With SevenNet-l3i5 (machine-learned potential), we obtain for monoclinic BaCu2SeSiTe3 [Cm] a bulk modulus K of 27 GPa. Calculations on trigonal Cs3FI2 [P-3m1] with GGA-PBEsol yield a bulk modulus K of 13 GPa. Calculations on Au3In [Pm-3m] with r²SCAN yield a bulk modulus K of 129 GPa. Calculations on orthorhombic O4RhScZn [Imma] with GGA-PBEsol yield a bulk modulus K of 177 GPa.